DFT results

gaseous TiCl3(PMe3), name: trichloro(trimethylphosphine)titanium by ωB97M-V//ωB97X-D3(BJ) (remark: not checked against measurements) -> adiabatic IE 7.11 eV
hydroxylated m-ZrO2(-111) with 4.5 bridging OH/nm², reaction HfCp2Me2 → Hf(C5H5)2Me* + Me* (HfCp2Me2 = bis(cyclopentadienyl)dimethylhafnium), supercell area of 1.33 nm² by optB88-vdW//r²SCAN+rVV10 (remark: r2SCAN+rVV10 missed its lab check on barriers; a lower path may exist) -> transition-state energy relative to the separated reactants -0.54 eV
low quartz (SiO2), O_i–Ge_Si, charge +1, spin 1/2, about C1 symmetry, nucleus: Si with 4 O at 1.61 to 1.64 Å, 3.22 Å from the atom with the most spin by PBEsol on HSE06 geometries -> spin density integrated over the atom's Voronoi cell 0.000 electrons
a-Ga-Zn-O (Ga:Zn = 2:1) containing an H_i defect, charge: -1, H–Zn bond: 1.63 Å, H–Ga bond: 1.87 Å, nearest O to H: 2.45 Å by r²SCAN (remark: a learned potential made the glass; this method's wavenumbers just missed their lab check) -> largest harmonic wavenumber of the hydrogen vibrations 1610 cm^-1, Bader charge of the hydrogen atom -0.46 e
amorphous indium gallium zinc oxide with an atomic ratio of In:Ga:Zn = 1:2:1, O atom (neighbours Ga at 1.86 Å (which has 3 O), Ga at 1.96 Å (4 O), In at 2.17 Å (6 O), Zn at 2.34 Å (5 O); 3.02 Å from the defect) at an O vacancy (charge +1; the missing O was bonded to 1 In, 2 Ga and 1 Zn; nearest metals Ga at 1.8 Å, Zn at 2.3 Å, Ga at 2.4 Å, In at 2.5 Å and Ga at 3.6 Å) by LAK on r²SCAN geometries (remark: a learned potential made the glass; this form is never the stable one in HSE06) -> atomic s spin population ρ_s in the PAW sphere 0.005 electrons, p component of the local spin magnetization in the PAW sphere 0.058 electrons
AlP [F-43m], Sb on Al's site at the intrinsic stacking fault on (111), charge 0 by PBEsol on rescaled r²SCAN geometries (VASP) (remark: not checked against measurements) -> ΔE_seg (site adjacent to the fault plane, nearest position, negative = segregation favored) -0.221 eV
originally adsorbate-free amorphous Al2O3 following an uptake of 14.4 HCl per nm², cell area 1.11 nm² by rev-vdW-DF2//r²SCAN+rVV10 (remark: a rebuilt layer, which a real surface needn't reach; one patch of a glass that a learned potential made) -> vacuum level shift relative to the unmodified surface, referenced to the electrostatic potential deep in the slab 0.35 eV
Si + W system (two neutral atoms in free space), lowest electronic state found, positive when W carries the partial positive charge by scalar-relativistic r²SCAN -> dipole moment at a separation of 0.25 Å 3.05 D, dipole moment at a separation of 0.3 Å 2.49 D, dipole moment at a separation of 0.35 Å 1.64 D, dipole moment at a separation of 0.4 Å -0.32 D, dipole moment at a separation of 0.45 Å -0.88 D, dipole moment at a separation of 0.5 Å 2.60 D
amorphous gallium zinc oxide with an atomic Ga:Zn ratio of 5:1, Ga atom (neighbours O at 1.81, 1.87, 1.90 and 1.92 Å; nearest metal Ga at 3.08 Å; 4.01 Å from the defect) at an O vacancy (charge +1; the missing O was bonded to 3 Ga; nearest metals Ga at 1.8 Å, Ga at 1.9 Å, Ga at 2.9 Å, Zn at 3.7 Å and Ga at 3.7 Å) by HSE06 on r²SCAN geometries (remark: not checked against measurements; a learned potential made the glass; this method's Ga and In couplings were 30 to 70% too small in two measured radicals; the isotropic part lacks core polarization; this form is never the stable one in HSE06) -> isotropic hyperfine coupling a_iso of gallium-69 220 MHz, ⁶⁹Ga principal hyperfine coupling (smallest in magnitude) 213 MHz, ⁶⁹Ga hyperfine principal value (intermediate in magnitude) 214 MHz, principal value of A(⁶⁹Ga) with the largest magnitude 232 MHz
Ti-doped polar orthorhombic HfO2 (Pca2₁) with Ti on 18.8% of cation sites, zero stress, one Hf26Ti6O64 SQS supercell, coherent switching, oxygen moving across the cation planes, Pbcm pathway by GGA-PBEsol (remark: not checked against measurements) -> activation barrier for ferroelectric switching 119.1 meV per formula unit, end-point energy difference of the switching path (final minus initial) at fixed dopant arrangement -1.7 meV per formula unit, spontaneous polarisation along c, taken as half the switched charge 69.9 μC cm⁻²
Al-doped rutile TiO2 with 2 Al replacing Ti and 1 O vacancy per 16 formula units, most stable configuration found, (101)-oriented film, +2% in-plane biaxial strain, P1 symmetry, axes of the ideal rutile cell by LDA (remark: the same calculation in r2SCAN+rVV10 missed its lab check; the rutile cell can't hold a distortion that may lower it; for one orientation of the dopants; the cell is polar, so this may be a frozen ferroelectric's response; r2SCAN+rVV10 missed a lab check of how strain shifts anatase's soft mode; undoped rutile TiO2 comes out much too soft) -> frequency of the a-polarised soft phonon 81 cm^-1, ω_soft (E ∥ b) 81 cm^-1, soft-mode frequency ω_s in the c direction 81 cm^-1, fractional soft-mode contribution to ε_ion along a 0.28, b-axis soft-mode contribution normalized to the b-axis ionic dielectric constant 0.34, relative contribution of the soft mode to the lattice dielectric constant along c 0.25
clean (001) surface of monoclinic WO3, ordered monolayer of the carboxylic acid C12H24O3 (R-COOH → RCOO* + H*, R = 11-hydroxyundecyl, H* on a surface anion), grafting density 3.69 molecules/nm², 2 per simulation cell by rev-vdW-DF2 (remark: this kind of calculation missed its lab check; such changes were mostly too negative; protons moved, so the layer isn't quite the equation's product) -> WF shift vs. uncoated substrate (flat-band vacuum-level step) -1.72 eV
CH2CHOH adsorbed on Mo(110) by rev-vdW-DF2 (remark: this method missed its lab check) -> adsorption energy, with more negative values meaning stronger binding -1.85 eV, E_form (ref. CH4(g), H2O(g), H2(g)) 1.10 eV
amorphous gallium zinc oxide with an atomic Ga:Zn ratio of 1:2, Zn atom (neighbours O at 1.88, 1.96 and 1.98 Å; nearest metal Zn at 2.74 Å; 2.07 Å from the defect) at an O vacancy (charge +1; the missing O was bonded to 1 Ga and 2 Zn; nearest metals Ga at 1.8 Å, Zn at 2.1 Å, Zn at 2.3 Å, Zn at 3.2 Å and Ga at 3.4 Å) by LAK on r²SCAN geometries (remark: a learned potential made the glass; it may ionize in a larger cell; this form is never the stable one in HSE06) -> atomic s spin population ρ_s in the PAW sphere 0.018 electrons, p component of the local spin magnetization in the PAW sphere 0.019 electrons, d-orbital spin population in the atom's PAW sphere 0.010 electrons
polar orthorhombic (Pca21) ZrO2 with Se on 6.25% of the anion sites, Zr32O60Se4 supercell, zero stress by r²SCAN+rVV10 (remark: not checked against measurements) -> arithmetic mean of the Voigt and Reuss bulk moduli 188 GPa, isotropic aggregate shear modulus, (G_V + G_R)/2 84 GPa
3C-SiC [F-43m], point defect P_C by HSE (remark: a further charge may be stable; this method missed its lab check) -> q_max (stable charge states) 1 e, lowest thermodynamically stable charge state 0.00 e
amorphous indium gallium zinc oxide with an atomic ratio of In:Ga:Zn = 1:1:4, O atom (bonded to 2 In and 1 Zn; 3.04 Å from the defect) at an O vacancy holding one H (charge -1; as H on metal; the missing O was bonded to 1 In and 2 Zn; nearest metals Zn at 1.9 Å, Zn at 1.9 Å, In at 2.5 Å, Zn at 3.0 Å and Ga at 3.1 Å) by LAK on r²SCAN geometries (remark: such values missed their lab check; a learned potential made the glass; metals trap two of the electrons, and in HSE06 such forms are almost never as stable as charge +1; includes a lasting rearrangement of the glass) -> ¹⁷O quadrupole coupling C_Q (eQV_zz/h) 5.32 MHz
gas-phase reaction HfCl4(thf) → HfCl4 + THF, thf: tetrahydrofuran by a collision-limit estimate on ωB97M(2)//PBE0-D3(BJ) (remark: not checked against measurements) -> upper-bound log10 k(p→∞) at 200 °C, with k in s⁻¹ 7.5, upper-bound log10 k(p→∞) at 300 °C, with k in s⁻¹ 9.4, upper-bound log10 k(p→∞) at 400 °C, with k in s⁻¹ 10.6
gas-phase reaction Hf(OiPr)4 → HfH(OiPr)3 + Me2CO by ωB97M-V//PBE0-D3(BJ) (remark: not checked against measurements) -> ΔH_rxn at 298 K 206.0 kJ mol⁻¹, ΔG_rxn at 298 K and 1 bar 154 kJ mol⁻¹, ΔG_rxn at 500 K and 1 bar 116 kJ mol⁻¹, ΔG_rxn at 700 K and 1 bar 78 kJ mol⁻¹
aqueous-phase rupture of the Si–O linkage by H3PO4 in tin silicate modeled as the cluster Si(OH)3-OSn(OH)3, 3 additional explicit water molecules, 1 M etchant, associative mechanism by PBE0-D3(BJ)/SMD//B3LYP-D4 (remark: this method missed its lab check; the metal has fewer neighbors than in many solids, so may react far more easily than its film; the metal may hold too few waters; forms with a further bridge, which can be much lower, were left out) -> activation free energy at 25 °C (largest rise from the reactants or any earlier minimum) 55.5 kJ mol⁻¹, per-bond log10 TST rate (rate in s⁻¹) for 1 M etchant at T = 25 °C 3.1
fragmentation of a free Rh(N2) molecule into N2⁺ + Rh⁻ by inelastic electron scattering by CCSD(T)//ωB97X-D3(BJ) (remark: not checked against measurements; an atom's spin-orbit lowering may be too small) -> thermochemical onset at 0 K 15.23 eV
reaction 2 RuCp2(g) + 3 SiH3CH3(g) → Ru2Si3(s) + 23/2 C2H2(g) + 15/2 H2(g) by ωB97M(2) with measured sublimation enthalpies and rev-vdW-DF2's formation energy of the solid (remark: the same calculation in ωB97M-V missed its lab check) -> ΔH_rxn(298 K) 22.38 eV
the reactant complex of the gas-phase protolysis MoF5 + HI → MoF4I + HF, doublet by ωB97X-D3(BJ) -> S_rel (298 K, 1 bar, separated reactants as zero) -130.5 J/(mol K), net Hirshfeld charge on the first reactant moiety -0.26 e, integrated spin density on the atoms of reactant 1 0.99
intermediate of the gas-phase protolysis Ru(EtCp)(dmpd) + HCl → Ru(EtCp)Cl + Hdmpd, singlet, whose only reacting bonds are the old Ru-C and the new H-C; Hdmpd: 2,4-dimethyl-1,3-pentadiene, dmpd: 2,4-dimethylpentadienyl by ωB97X-D3(BJ) -> H–C separation for the bond created by the reaction 1.24 Å, H-C Mayer bond order (bond formed by the reaction) 0.59
diffusion of the O vacancy along the (100) twin boundary in monoclinic HfO2, charge state q = +2 by r²SCAN (remark: not checked against measurements; no finite-size charge correction) -> migration barrier along [010] 0.97 eV, migration barrier along [001] 0.79 eV, lowest-direction migration energy relative to bulk -0.02 eV
Mg-doped wurtzite ZnO with Mg on 50% of cation sites, (0001) film, biaxial strain ε = -1%, one quasi-random cation arrangement in a Zn24Mg24O48 cell by r²SCAN+rVV10 (remark: not checked against measurements) -> static dielectric constant perpendicular to c at fixed strain 6.60, static k value along c at fixed strain 7.48
P segregated at the Σ5 (210)[001] symmetric tilt grain boundary in fcc Cu, solute coverage of one atom per 0.86 nm² by r²SCAN (remark: this method missed its lab check) -> E_seg at the most favorable segregation site, relative to a substitutional site in bulk Cu (negative if bound) -0.90 eV
the gas-phase abstraction Si(CH3)3(N(CH3)2) + CH3 → Si(CH3)3(N(CH2)(CH3)) + CH4 by PBE0-D3(BJ)//ωB97X-D3(BJ) (remark: the same calculation in ωB97M-V missed its lab check on activation energies) -> ΔH‡ (298 K, doublet path, vs. separated reactants) 16.2 kJ mol⁻¹
reaction Co(EtCp)2(g) + 5 H2(g) → Co(s) + 7 C2H4(g) by r²SCAN+rVV10//rev-vdW-DF2 (remark: this method missed its lab check, putting depositions too far uphill) -> electronic energy of reaction 2.01 eV, ΔG at 200 °C with each gas at 1 bar 0.85 eV, ΔG at 300 °C with each gas at 1 bar 0.51 eV, ΔG at 400 °C with each gas at 1 bar 0.19 eV
antipolar Pbca phase of HfO2 with Ca substituted on 3.12% of the cation sites and 1.56% of the O sites vacant for charge compensation, coherent with the (001) plane of the polar phase at 0% biaxial strain, in its own most stable orientation, one SQS supercell (Hf31CaO63) by r²SCAN+rVV10 (remark: not checked against measurements) -> shortest pseudocubic lattice parameter 5.021 Å, intermediate pseudocubic lattice constant 5.057 Å, largest pseudocubic lattice parameter 5.235 Å
W [Im-3m] by r²SCAN+rVV10 -> percentage deviation of the relaxed volume from the rev-vdW-DF2 result -1.0 %
Hf(NH)Cl adsorbed on Hf/N-terminated HfN(100) by rev-vdW-DF2 -> internal N-H bond length of the adsorbate 1.02 Å